First-principles data

At the LAK on r2SCAN geometries level, an O atom (bonded to 2 In and 2 Zn; 3.52 Å from the defect) at an O vacancy holding one H (charge +1; as H on metal; the missing O was bonded to 3 In and 1 Zn; nearest metals In at 2.0 Å, Zn at 2.2 Å, In at 2.2 Å, In at 2.7 Å and Zn at 3.3 Å) in amorphous In-Zn mixed oxide with a molar In-to-Zn ratio of 2:1 (remark: such values missed their lab check; a learned potential made the glass) shows a C_Q (e²qQ/h) of ¹⁷O of -0.64 MHz.